First-principles data

compound, space group, system, functional, remark, result
molybdenum carbide (Mo2C), -, "(11-20) film, thickness ~10 Å, Cr replacing the outermost Mo atoms", HSE06, doubtful: the result may owe much to the strain of another method's geometry, largest spin moment on one atom 2.706 μB
Mg-Hf-Sn compound MgHfSn2, "R-3m, no. 166", "(10-10) surface plane, 3.8 Å slab", r²SCAN, -, surface energy 0.9 J/m2
ordered AlAs0.5Sb0.5, "R-3m, no. 166", "point defect Sn_Sb, 1 in every 13 substituted", MS1, -, density of states within about 0.4 eV of the Fermi level 0.335 states/eV per atom
La2PtN2, I4/mmm, "P substituting for N, 1 in 10", HSE12, -, computed widest gap near the Fermi level 0.233 eV; computed gap between filled and empty levels 0.233 eV
Ca2MnAlO5, Ima2, "N substituting for O (next to 2 Al), 1 in 20", HISS, -, density of states within about 0.4 eV of the Fermi level 0.025 states/eV per atom; spin polarisation near the Fermi level 100 %; net spin moment of the cell 15 μB; largest spin moment on one atom 3.475 μB
Zr-Mo-Rh compound Zr2MoRh, "P4/mmm, no. 123", "point defect W_Mo, 1 in every 8 substituted", r2SCAN+SOC, -, density of states within about 0.4 eV of the Fermi level 0.765 states/eV per atom
hcp Al, P63/mmc, -, revTPSS, -, density of states within about 0.4 eV of the Fermi level 0.398 states/eV per atom
gold silver antimonide (AuAgSb), "F-43m, no. 216", "(110) surface plane, 9.1 Å slab", HSEsol, doubtful, density of states within about 0.2 eV of the Fermi level 0.308 states/eV per atom
MnP-type NiSi (001), -, 5.5 Å slab, PBEsol, -, surface energy 2.1 J/m2
Ta2CrSe4Te2, "P3m1, no. 156", "point defect Bi_Ta (site 1 of 2), 1 in every 8 substituted", HSE06, -, net spin moment of the cell 8.085 μB; largest spin moment on one atom 3.396 μB
ordered HfTaS2Te0.5Se1.5, -, sheet, MACE-MPA-0 (machine-learned potential), -, energy of mixing from HfTaS2Se2 and HfTaS2Te2 as such sheets -3.822 meV/atom
Cd3Zn5Te8, Pmm2, "neutral Zn-on-Te antisite (site 2 of 6), 32-atom cell, from the pure elements", PBEsol, doubtful, formation energy 3.0 eV
ordered Sn0.5Ge0.5C4, "Cm, no. 8", -, rMS-RPBEl, doubtful: it includes the strain energy of another functional's geometry, formation energy 0.9 eV/atom
Th3P4-type La3Se4, -, "point defect Ba_La, 1 in every 12 substituted", r²SCAN, -, substitution energy -0.3 eV
Ti-Nb-Mo compound TiNb2Mo6, "P-31m, no. 162", -, r²SCAN, -, volume 16 Å³/atom
Zr3Ru2Si4, C2/m, -, HSE12, -, computed band gap 0.0 eV
Zr-Pd-In compound ZrPd5In4, "P4/mmm, no. 123", "(101) surface plane, 13.0 Å slab", HSE12s, doubtful: it includes the strain energy of another functional's geometry, surface energy 1.4 J/m2
potassium cadmium tin sulfide (K2CdSnS4), "I-42m, no. 121", -, r2SCAN+D3(BJ), -, formation energy -1.1 eV/atom
CoPt3, I4/mmm, "Zn substituting for Co, 1 in 8", PBEsol, -, substitution energy -0.8 eV
Si2CSn, "Fmm2, no. 42", -, r²SCAN, -, volume 19 Å³/atom
Pd-Au-Ag-Sn compound Pd2AuAgSn4, "P2/m, no. 10", -, r²SCAN, -, lattice constant a 5.633 Å; lattice constant b 4.198 Å; lattice constant c 7.234 Å
zirconium selenide (Zr3Se4), "P-1, no. 2", -, r²SCAN, -, volume 23 Å³/atom
ScPd5Zn4, P4/mmm, -, PBEsol, -, lowest optical phonon at the zone centre (negative if imaginary) 58.01 cm⁻¹
ZrMo2Se4Te2, "Cm, no. 8", "sheet, 2-layer stack", rVV10, doubtful, work function 5.1 eV
Ra2SrPo3, "P-3m1, no. 164", -, PET-MAD-S 1.6 (machine-learned potential), -, elastic constant C44 25.83 GPa; Poisson's ratio (Hill average) 0.244; longitudinal speed of sound in a polycrystal 2.819 km/s; transverse speed of sound in a polycrystal 1.640 km/s; elastic Debye temperature 151.2 K
titanium telluride (Ti3Te), -, "(111) film, thickness ~7 Å, Sn replacing the outermost Ti atoms", PBEsol+DMFT, -, largest lasting moment of a d shell in the paramagnet 0.205 μB; largest instantaneous moment of a d shell 1.657 μB; mass enhancement of the quasiparticles 1.104
Hf-Zr-Al compound HfZrAl, "P63/mmc, no. 194", -, revTPSS, -, formation energy -0.3 eV/atom
CoNiW2P4, P-3m1, "neutral W vacancy, 32-atom cell", revTPSS, -, density of states within about 0.4 eV of the Fermi level 0.353 states/eV per atom
V-Cr-Co compound V2CrCo, "P4/mmm, no. 123", -, r²SCAN, doubtful, net magnetic moment 0.3 μB/atom
Hf-Fe-In compound Hf2FeIn, "P4/mmm, no. 123", "(110) surface plane, 6.4 Å slab", MACE-MPA-0 (machine-learned potential), -, surface energy 1.4 J/m2
Ca-Mg-Sn compound CaMg4Sn3, "P4/mmm, no. 123", "point defect Cd_Mg, 6.25% Cd substitution", HSE12s, -, density of states within about 0.4 eV of the Fermi level 0.183 states/eV per atom
Rh-Al-Pt compound Rh3Al2Pt22, "P1, no. 1", two widely spaced dopants, optPBE-vdW, -, density of states within about 0.4 eV of the Fermi level 1.220 states/eV per atom